r2SCAN meta-GGA run on interfacial Cl interstitial, PtSi(001) on Si(001), 0.84×10¹⁴ per cm² (remark: another sort of site lies lower; the Fermi level reaches a band edge; an idealized interface; this method failed its lab check) finished: dopant-induced shift of the electron Schottky barrier = -0.06 eV
HSE06 hybrid DFT run on Te in place of Si at the interface of TiSi(010) on Si(110), 1.59×10¹⁴ per cm² (remark: an idealized interface; the same calculation in r2SCAN failed its lab check) finished: dopant-induced shift of the electron Schottky barrier = -0.14 eV
r2SCAN meta-GGA run on F as an interstitial at the interface of NiSi0.5Ge0.5(010) on Si0.5Ge0.5(001), 0.81×10¹⁴ per cm² (remark: another sort of site lies lower; a nearly equal site gives another shift; the Fermi level reaches a band edge; an idealized interface; this method failed its lab check) finished: dopant-induced shift of the electron Schottky barrier = 0.02 eV
HSE06 hybrid DFT run on Si(001)/PtSi(001) heterointerface with P atoms occupying Si sites, 0.84×10¹⁴ per cm² (remark: an idealized interface; the same calculation in r2SCAN failed its lab check) finished: dopant-induced shift of the electron Schottky barrier = -0.25 eV
r2SCAN meta-GGA run on Se in place of As at the interface of Au(001) on GaAs(001), 0.78×10¹⁴ per cm² (remark: an idealized interface; this method failed its lab check on Si and Ge) finished: dopant-induced shift of the electron Schottky barrier = -0.14 eV
r2SCAN meta-GGA run on N impurity on a mixed (Ge,Si) site at the interface between Ti₅Si₃(0001) and Si₀.₅Ge₀.₅(111), 1.88×10¹⁴ per cm² (remark: another sort of site lies lower; a lone dopant may differ; an idealized interface; this method failed its lab check) finished: dopant-induced shift of the electron Schottky barrier = -0.08 eV
HSE06 hybrid DFT run on Au(001) contact on GaAs(001) with Ga replaced by Mg at the interface, 1.56×10¹⁴ per cm² (remark: a coarse k-mesh; an idealized interface; the same calculation in r2SCAN failed its lab check on Si and Ge) finished: dopant-induced shift of the electron Schottky barrier = 0.17 eV
HSE06 hybrid DFT run on substitutional P on the Si site at the NiSi(100)/Si(111) interface, 1.3×10¹⁴ per cm² (remark: an idealized interface; the same calculation in r2SCAN failed its lab check) finished: dopant-induced shift of the electron Schottky barrier = -0.09 eV
r2SCAN meta-GGA run on C in place of P at the interface of Au(001) on InP(001), 0.72×10¹⁴ per cm² (remark: an idealized interface; this method failed its lab check on Si and Ge) finished: dopant-induced shift of the electron Schottky barrier = 0.13 eV
HSE06 hybrid DFT run on As-for-Si substitution at the C49-TiSi₂(021)//Si(110) interface, 1.19×10¹⁴ per cm² (remark: an idealized interface; the same calculation in r2SCAN failed its lab check) finished: dopant-induced shift of the electron Schottky barrier = -0.14 eV
HSE06 hybrid DFT run on P substituting for Si at the C54-TiSi₂(311)/Si(111) interface, 1.3×10¹⁴ per cm² (remark: an idealized interface; the same calculation in r2SCAN failed its lab check) finished: dopant-induced shift of the electron Schottky barrier = -0.06 eV
HSE06 hybrid DFT run on Al in place of Si at the interface of CoSi2(110) on Si(110), 1.59×10¹⁴ per cm² (remark: an idealized interface; the same calculation in r2SCAN failed its lab check) finished: dopant-induced shift of the electron Schottky barrier = 0.04 eV
r2SCAN meta-GGA run on Sb in place of Si at the interface of WSi2(110) on Si(111), 1.95×10¹⁴ per cm² (remark: a nearly equal site gives another shift; the Fermi level reaches a band edge; an idealized interface; this method failed its lab check) finished: dopant-induced shift of the electron Schottky barrier = -0.28 eV
r2SCAN meta-GGA run on H as an interstitial at the interface of TiN(111) on Si(111), 0.65×10¹⁴ per cm² (remark: another sort of site lies lower; an idealized interface; this method failed its lab check) finished: dopant-induced shift of the electron Schottky barrier = 0.00 eV
r2SCAN meta-GGA run on Te in place of Si at the interface of CoSi2(001) on Si(001), sevenfold, 0.84×10¹⁴ per cm² (remark: an idealized interface; this method failed its lab check) finished: dopant-induced shift of the electron Schottky barrier = -0.06 eV
r2SCAN meta-GGA run on substitutional Sb on the N site at the Pt(001)/GaN(0001) interface, 0.71×10¹⁴ per cm² (remark: a nearly equal site gives another shift; carriers limit the shift; an idealized interface; this method failed its lab check on Si and Ge) finished: dopant-induced shift of the electron Schottky barrier = -0.43 eV
r2SCAN meta-GGA run on Si(001)/CoSi(001) heterointerface with In atoms occupying Si sites, 0.67×10¹⁴ per cm² (remark: an idealized interface; this method failed its lab check) finished: dopant-induced shift of the electron Schottky barrier = 0.10 eV
r2SCAN meta-GGA run on Sb impurity on a mixed (Ge,Si) site at the interface between NiSi₀.₅Ge₀.₅(010) and Si₀.₅Ge₀.₅(001), 1.62×10¹⁴ per cm² (remark: an idealized interface; this method failed its lab check) finished: dopant-induced shift of the electron Schottky barrier = -0.17 eV
r2SCAN meta-GGA run on substitutional Sn on the Ge site at the NiGe(212)/Ge(001) interface, 1.55×10¹⁴ per cm² (remark: the Fermi level reaches a band edge; an idealized interface; this method failed its lab check) finished: dopant-induced shift of the electron Schottky barrier = -0.02 eV
HSE06 hybrid DFT run on Al in place of Si at the interface of NiSi(001) on Si(001), 1.12×10¹⁴ per cm² (remark: this method puts another site lower; an idealized interface; the same calculation in r2SCAN failed its lab check) finished: dopant-induced shift of the electron Schottky barrier = -0.01 eV
r2SCAN meta-GGA run on substitutional In on the Si site at the ZrSi(001)/Si(111) interface, 0.49×10¹⁴ per cm² (remark: an idealized interface; this method failed its lab check) finished: dopant-induced shift of the electron Schottky barrier = 0.09 eV
r2SCAN meta-GGA run on N in place of Si at the interface of MoSi2(001) on Si(110), 1.59×10¹⁴ per cm² (remark: another sort of site lies lower; a lone dopant may differ; an idealized interface; this method failed its lab check) finished: dopant-induced shift of the electron Schottky barrier = 0.05 eV
r2SCAN meta-GGA run on Te in place of Si at the interface of C49-TiSi2(131) on Si(111), 1.3×10¹⁴ per cm² (remark: an idealized interface; this method failed its lab check) finished: dopant-induced shift of the electron Schottky barrier = -0.37 eV
HSE06 hybrid DFT run on F as an interstitial at the interface of Ti3SiC2(0001) on 4H-SiC(0001), 3.05×10¹⁴ per cm² (remark: a lone dopant may differ; an idealized interface; the same calculation in r2SCAN failed its lab check on Si and Ge) finished: dopant-induced shift of the electron Schottky barrier = -0.50 eV
HSE06 hybrid DFT run on C49-TiSi₂(010)/Si(001) interface with interstitial O, 1.69×10¹⁴ per cm² (remark: another sort of site lies lower; an idealized interface; the same calculation in r2SCAN failed its lab check) finished: dopant-induced shift of the electron Schottky barrier = 0.25 eV
r2SCAN meta-GGA run on interfacial hydrogen interstitial in the TiN(001)/In₀.₅Ga₀.₅As(001) contact, 1.44×10¹⁴ per cm² (remark: the Fermi level reaches a band edge; an idealized interface; this method failed its lab check on Si and Ge) finished: dopant-induced shift of the electron Schottky barrier = 0.31 eV
r2SCAN meta-GGA run on F as an interstitial at the interface of NiGe(010) on Ge(001), 1.55×10¹⁴ per cm² (remark: another sort of site lies lower; the Fermi level reaches a band edge; a lone dopant may differ; an idealized interface; this method failed its lab check) finished: dopant-induced shift of the electron Schottky barrier = -0.14 eV
r2SCAN meta-GGA run on oxygen interstitial at the TiSi(001)/Si(111) interface, 1.95×10¹⁴ per cm² (remark: an idealized interface; this method failed its lab check) finished: dopant-induced shift of the electron Schottky barrier = -0.06 eV
r2SCAN meta-GGA run on N in place of Si at the interface of CoSi2(110) on Si(110), 1.59×10¹⁴ per cm² (remark: another sort of site lies lower; a lone dopant may differ; an idealized interface; this method failed its lab check) finished: dopant-induced shift of the electron Schottky barrier = 0.06 eV
r2SCAN meta-GGA run on Ge(001)/NiGe(001) heterointerface with P atoms occupying Ge sites, 1.03×10¹⁴ per cm² (remark: the Fermi level reaches a band edge; an idealized interface; this method failed its lab check) finished: dopant-induced shift of the electron Schottky barrier = -0.01 eV
HSE06 hybrid DFT run on S in place of N at the interface of Pt(311) on GaN(10-10), 2.02×10¹⁴ per cm² (remark: a lone dopant may differ; an idealized interface; the same calculation in r2SCAN failed its lab check on Si and Ge) finished: dopant-induced shift of the electron Schottky barrier = -0.59 eV
HSE06 hybrid DFT run on C49-TiSi₂(010)/Si(001) interface with interstitial Cl, 1.69×10¹⁴ per cm² (remark: another sort of site lies lower; a lone dopant may differ; an idealized interface; the same calculation in r2SCAN failed its lab check) finished: dopant-induced shift of the electron Schottky barrier = 0.22 eV